C7H3F2N (space group P21/m), at 3 GPa; rVV10; min. optical phonon freq. at Γ (imag. as negative): 44.19 cm⁻¹
In₇N₃Sb₂As₂ (space group P1); SevenNet-l3i5 (machine-learned potential); min. optical phonon freq. at Γ (imag. as negative): 46.88 cm⁻¹
Ga₄NP₂Sb (space group Pm); PET-MAD-S 1.6 (machine-learned potential); min. optical phonon freq. at Γ (imag. as negative): 58.37 cm⁻¹
Ti8GaN4 (space group I4/m); MACE-MPA-0 (machine-learned potential); min. optical phonon freq. at Γ (imag. as negative): 103.6 cm⁻¹
intermetallic Ta₂Os (space group P3̄m1); MACE-MPA-0 (machine-learned potential); min. optical phonon freq. at Γ (imag. as negative): 108.4 cm⁻¹
CdGeAs₂ (space group Amm2); PET-OMAD-S (machine-learned potential); min. optical phonon freq. at Γ (imag. as negative): 20.29 cm⁻¹
MoCoGaC (space group P-3m1); DFT-PBEsol; min. optical phonon freq. at Γ (imag. as negative): 73.93 cm⁻¹
Hf₄InC₂As (space group P6̄m2); MACE-MPA-0 (machine-learned potential); min. optical phonon freq. at Γ (imag. as negative): 55.77 cm⁻¹
Ba2Cu2Cd2O5 (space group C2/m); DFT-PBEsol; min. optical phonon freq. at Γ (imag. as negative): 57.34 cm⁻¹
intermetallic TiBi₂ (space group Pnma); PET-OMat-S (machine-learned potential); min. optical phonon freq. at Γ (imag. as negative): 46.40 cm⁻¹
PbBi3Fe3TiO12 (space group R3); MACE-MPA-0 (machine-learned potential); min. optical phonon freq. at Γ (imag. as negative): 49.75 cm⁻¹
intermetallic MgSc₂Ir (space group P4/mmm); DFT-PBEsol; min. optical phonon freq. at Γ (imag. as negative): 120.5 cm⁻¹
CsCl-type RuGa, -0.75% biaxial strain in the (001) plane; optB88-vdW; min. optical phonon freq. at Γ (imag. as negative): 212.3 cm⁻¹
ordered CuAl₀.₂₅Ga₀.₇₅Te₂ (space group P1); PET-OMAD-S+D3(BJ) (machine-learned potential); min. optical phonon freq. at Γ (imag. as negative): 30.41 cm⁻¹
GeSb₂Se₄ (space group I4̄m2); PET-OMat-S (machine-learned potential); min. optical phonon freq. at Γ (imag. as negative): -131.9 cm⁻¹
TiMoPd4 (space group C2/m); DFT-PBEsol; min. optical phonon freq. at Γ (imag. as negative): 117.2 cm⁻¹
silver palladium oxide Ag₂PdO₂ (space group Immm), -2% biaxial strain in the (010) plane; PET-MAD-S 1.6 (machine-learned potential); min. optical phonon freq. at Γ (imag. as negative): 32.04 cm⁻¹
intermetallic CoPtRu₂Al₄ (space group P4mm); DFT-PBEsol; min. optical phonon freq. at Γ (imag. as negative): 80.51 cm⁻¹
intermetallic Nb₃Co (space group P4/mmm); MACE-MPA-0 (machine-learned potential); min. optical phonon freq. at Γ (imag. as negative): 91.95 cm⁻¹
magnesium mercury platinum silicide MgHgPt₃Si (space group R3m); PET-OMAD-S (machine-learned potential); min. optical phonon freq. at Γ (imag. as negative): -44.08 cm⁻¹
C₄H₁₁NO₂Te (space group Pmn2₁); PET-OMAD-S+D3(BJ) (machine-learned potential) (remark: doubtful: it relaxed to a cell whose proportions differ from the given one's by over 8%); min. optical phonon freq. at Γ (imag. as negative): 38.05 cm⁻¹
Ni2Si (space group Fm-3m), on the lattice of Pd2Si; DFT (LDA); min. optical phonon freq. at Γ (imag. as negative): 146.0 cm⁻¹
IrCo2Cu2Al (space group Imm2); DFT-PBEsol; min. optical phonon freq. at Γ (imag. as negative): -128.3 cm⁻¹
ordered Mg₀.₄Cd₀.₆S₀.₂Se₀.₈ (space group Imm2); PET-MAD-S 1.6+D3(BJ) (machine-learned potential); min. optical phonon freq. at Γ (imag. as negative): 35.20 cm⁻¹